Simulation summary

fluorinated m-HfO₂(1̄11) slab with 18.3 F atoms per nm² of surface, In atom (bonded to 2 C, and to F of the surface) of intact adsorbed InMe3, coverage 0.76 × 10¹⁴ cm⁻² by HSE06 ΔSCF on r²SCAN+rVV10 geometries (remark: its lab check passed, but had no case like this; the surface is metastable, as it has a lower form; partly dissociated, with a bond stretched by over 18%; its calibration, in a metal, may not carry over; at best metastable, as a reacted form is lower; a bond of the surface opens) -> BE(In 3d5/2) relative to E_vac of the surface prior to adsorption (single-line experimental calibration) 452.27 eV